beta-Si3N4 in P63/m, interstitial C, charge +4, Cs symmetry, local vibrational mode: the highest of 2, mainly a stretch of N-C by RPBE at r²SCAN's lattice → harmonic wavenumber 1410 cm^-1
polar orthorhombic Pca21 phase of ZrO2 in which yttrium replaces 6.25% of the cations, filling consecutive cation planes normal to c one at a time, and 1.56% of the oxygen atoms are removed for charge balance, unclamped Zr30Y2O63 supercell, homogeneous polarization inversion that interconverts the polar and nonpolar layers by HSE06 on r²SCAN+rVV10 geometries → theoretical energy gap (at the transition state) 5.3 eV
wet-etch reaction in which liquid water breaks the Si-Si bond of silicon modeled as a SiH2(OH)-SiH2OH cluster, associative mechanism, in pure water, 3 extra water molecules treated explicitly by LC-ωPBE-D3(BJ)/SMD//B3LYP-D4 (remark: this method missed its lab check) → Δ‡G at 25 °C (greatest increase from the reactants or any preceding local minimum) 122.5 kJ mol⁻¹, decadic logarithm of the Eyring–Polanyi rate per bond in s⁻¹ at 25 °C in neat water -8.7
a 4-atom Ag cluster on bare Si(100), with buckled dimers (p(2×2)), lowest flat-lying form by r²SCAN+rVV10 → minimum intra-cluster Ag-Ag bond length 2.81 angstrom, nearest-neighbor distance to a surface Si atom 2.49 angstrom, sum of the Bader charges of the cluster atoms -0.04 e, net Hirshfeld spin moment of the cluster 0.0 μB, E_adh, frozen free-cluster reference (positive = bound) 7.90 eV
Si(CH3)(OH)2–OSiH3 + F⁻(aq) (Si–O cleavage, low-k OSG cluster model), 3 extra explicit H2O, [etchant] = 1 M, associative pathway by ωB97M-V/SMD//B3LYP-D4 (remark: this method missed its lab check) → gas-phase electronic contribution to ΔG‡ at 25 °C -93.1 kJ mol⁻¹, ΔΔG‡_solv (continuum model, 25 °C) 77.7 kJ mol⁻¹, ΔZPVE term in ΔG‡ (25 °C) 17.0 kJ mol⁻¹, finite-temperature enthalpy correction to the Gibbs free energy barrier (without ZPVE) at 25 °C -6.4 kJ mol⁻¹, −TΔS contribution to ΔG‡ at 25 °C 68.9 kJ mol⁻¹
amorphous phase of In-Ga-Zn-O with 1:3:2 cation stoichiometry, O atom (bonded to 2 Ga and 1 Zn; 3.03 Å from the defect) at interstitial H (charge -1; as a hydroxyl; nearest metals Ga at 2.4 Å, Zn at 2.5 Å, Zn at 2.5 Å, Zn at 2.7 Å and Ga at 2.7 Å) by r2SCAN (remark: not checked against measurements; a learned potential made the glass; metals trap two of the electrons, and in HSE06 such forms are almost never as stable as charge +1; includes a lasting rearrangement of the glass; without the cell's charged background, about 0.2 eV higher per unit of positive charge; with the core hole its sign may differ) → initial-state O 1s binding energy relative to the average for oxygen in the defect-free film 0.32 eV, initial-state ΔBE(O 1s) vs. the same atom without the defect -0.04 eV
AlH3(N(CH3)3)* → AlH2(N(CH3)3)* + H* on Al-terminated RuAl(100) by harmonic transition-state theory on rev-vdW-DF2 (remark: this method missed its lab check on barriers) → base-10 logarithm of the forward reaction rate constant in s⁻¹ at 200 °C 4.6, base-10 logarithm of the forward reaction rate constant in s⁻¹ at 300 °C 6.1, base-10 logarithm of the forward reaction rate constant in s⁻¹ at 400 °C 7.2, log10 of the site-normalized backward rate constant in s⁻¹ at unit coverages, 300 °C 11.2, log10 of the fraction of gas-phase collisions with the surface that lead to reaction at 300 °C 0.0
aqueous etch step in which H2O cleaves the Ge-Ge bond of GeH2(GeH3)-GeH3 (cluster model of Ge) with assistance from NH3, microsolvated by 3 additional H2O, c(etchant) = 1 mol/L, direct path without an adduct by ωB97M-V/SMD//B3LYP-D4 (remark: this method missed its lab check) → Gibbs energy change ΔG for forming the prereaction complex from the separated reactants at 25 °C 28.3 kJ mol⁻¹, relative free energy of the post-cleavage intermediate carrying a new group on its center (25 °C, sum of isolated reactants set to zero) 115.5 kJ mol⁻¹, free energy of the hydrogen-transfer transition state TS2 with respect to the isolated reactants at 25 °C 145.1 kJ mol⁻¹, Gibbs free energy of the product complex relative to the separated reactants at 25 °C 41.1 kJ mol⁻¹
dissociation of adsorbed OOH into adsorbed O2 and H on Rh(111) by rev-vdW-DF2 (remark: this method missed its lab check; a bond is so stretched that an adsorbate may be little more than its pieces; the barrier may be far too high, as the path may not begin at the reactant's lowest pose; only an estimate, as no saddle converged) → reaction barrier measured from the adsorbed reactant 0.38 eV
a-InGaZnO4, Ga atom (bonded to 4 O at 1.83 to 1.86 Å) (the higher in coupling of 2 such), quenched sample no. 1, free of defects by LAK on r²SCAN geometries (remark: such values missed their lab check; a learned potential made the glass) → NQCC C_Q for Ga-71 8.4 MHz
aqueous oxidation of the Si-H bond of Si(SiH3)(CH3)(OH)-H (a cluster model of silicon with carbon) by peracetic acid, concerted oxidation pathway, an alternative to the lowest one located, 3 additional explicit waters, etchant concentration 1 mol/L by ωB97M-V/SMD//B3LYP-D4 (remark: this method missed its lab check; probably too high, as this functional overestimates saddles with a long O-O bond) → Δ‡G at 25 °C (greatest increase from the reactants or any preceding local minimum) 125.7 kJ mol⁻¹
the reaction CH3CH* → CH2CH* + H* on Ni-terminated δ-Ni2Si(100) (axes b < a < c) by rev-vdW-DF2 (remark: not checked against measurements) → ΔE_rxn (species adsorbed separately) -0.03 eV
NiSi in Pnma, Ru on Si's site by RPBE on r²SCAN geometries (remark: not checked against measurements) → E_sol(Ru), μ_Ru = E_bulk(Ru), μ_Si = E_bulk(Si) 2.31 eV
gas-phase reaction GaH2F → GaH + HF by ωB97M-V//PBE0-D3(BJ) (remark: not checked against measurements) → heat of reaction at 298 K (ΔH, negative if exothermic) 152.8 kJ mol⁻¹, ΔG_rxn at 298 K and 1 bar 117 kJ mol⁻¹, ΔG_rxn at 500 K and 1 bar 92 kJ mol⁻¹, ΔG_rxn at 700 K and 1 bar 68 kJ mol⁻¹
MgO in Fm-3m, K on Mg's site by r2SCAN → Bader charge of the K atom in charge state -1 0.69 e
V_O defect in amorphous In-Ga-Zn oxide, In/Ga/Zn = 3/2/1 by DD-PBE0 (remark: a learned potential made the glass; not checked against measurements; some of its traps are shallow in r2SCAN, and may ionise in a larger cell) → SD of the (+2/0) CTL over sites 0.30 eV, SD of the (+2/0) CTL over sites, with any downhill hop taken in both charge states 0.29 eV, site-to-site standard deviation of the ε(+2/0) charge-transition level, both charge states at the same site 0.28 eV